With LAK on r2SCAN geometries, we obtain for an O atom (bonded to 1 In, 1 Ga and 2 Zn; to 2 In and 2 Zn without the defect; 3.47 Å from the defect) at an O vacancy holding one H (charge +1; as H on metal; the missing O was bonded to 1 In, 1 Ga and 2 Zn; nearest metals Ga at 1.9 Å, Zn at 2.0 Å, In at 2.1 Å, Zn at 2.6 Å and Ga at 3.5 Å) in non-crystalline InGaZnO$_4$ formed by cooling at 270 kelvin per picosecond (remark: such values missed their lab check; a learned potential made the glass) a ¹⁷O quadrupolar coupling constant C_Q of -1.64 MHz.
Calculations on an O atom (bonded to 2 Ga and 1 Zn at 1.82 to 1.95 Å) in non-crystalline In–Ga–Zn oxide with [In]:[Ga]:[Zn] = 1:3:2 (defect-free, quenched sample 5) with DFT-r2SCAN (remark: such values missed their lab check; a learned potential made the glass) yield a ¹⁷O quadrupolar coupling constant C_Q of 4.71 MHz and a η (EFG) of 0.16.
Calculations on an O atom (bonded to 4 In; 3.57 Å from the defect) at an O vacancy holding one H (charge +1; as H on metal; the missing O was bonded to 2 In and 2 Ga; nearest metals Ga at 2.1 Å, In at 2.2 Å, In at 2.2 Å, Ga at 2.4 Å and In at 3.5 Å) in non-crystalline In–Ga–Zn oxide with [In]:[Ga]:[Zn] = 3:2:1 with DFT-r2SCAN (remark: such values missed their lab check; a learned potential made the glass) yield a ¹⁷O quadrupolar coupling constant C_Q of 2.85 MHz and a η (EFG) of 0.66.
Calculations on an O atom (bonded to 3 In and 1 Zn; 3.77 Å from the defect) at interstitial H (charge -1; as a hydroxyl; nearest metals Zn at 2.3 Å, In at 2.5 Å, In at 2.6 Å, In at 2.8 Å and In at 2.8 Å) in amorphous oxide of In and Zn in the atomic ratio 1:1 with LAK on r2SCAN geometries (remark: such values missed their lab check; a learned potential made the glass; metals trap two of the electrons, and in HSE06 such forms are almost never as stable as charge +1; includes a lasting rearrangement of the glass; the sign means little, as η is near 1) yield a ¹⁷O quadrupolar coupling constant C_Q of 1.26 MHz.